[r²SCAN] Si2CN4 (space group Aea2), C-site Ru (remark: this charge state isn't settled): ruthenium Bader net charge at a total defect charge of 0 = 1.17 e, ruthenium Bader net charge at a total defect charge of -2 = 1.01 e
[r2SCAN+rVV10] zinc-blende InSb (space group F-43m), interstitial Ru atom (remark: the guest may have taken a host atom's site): ruthenium Bader net charge at a total defect charge of +2 = -0.32 e
[r2SCAN+rVV10] BiSbTe3 (space group P2/m), Bi-site Ru, an ordered alloy: ruthenium Bader net charge at a total defect charge of -1 = 0.08 e
[r²SCAN] Al7BN8 (space group Cm), interstitial Ru, an ordered alloy: ruthenium Bader net charge at a total defect charge of +4 = 1.18 e, ruthenium Bader net charge at a total defect charge of +3 = 0.83 e, ruthenium Bader net charge at a total defect charge of +2 = 0.49 e, ruthenium Bader net charge at a total defect charge of 0 = -0.20 e, ruthenium Bader net charge at a total defect charge of -1 = -0.53 e, ruthenium Bader net charge at a total defect charge of -2 = -0.96 e